DFT results

A substitutional sodium impurity at the scandium site in cubic scandia (site 8a, first coordination shell 6 × O, average site–O distance 2.12 Å) was studied in HSE06, where its nearest-neighbour Na–O distance, charge state +2 equals 2.14 angstrom, its sodium displacement from the lattice site in the +2 charge state equals 0.71 angstrom, its nearest-neighbour Na–O distance, charge state +1 equals 2.14 angstrom, its sodium displacement from the lattice site in the +1 charge state equals 0.62 angstrom, its nearest-neighbour Na–O distance, charge state 0 equals 2.30 angstrom and its sodium displacement from the lattice site in the 0 charge state equals 0.05 angstrom.
Within DD-RSH-CAM, interstitial Na in cubic La2O3 in Ia-3 is found to have a nearest-neighbour Na–O distance, charge state +1 of 2.42 angstrom and a nearest-neighbour Na–O distance, charge state 0 of 2.36 angstrom.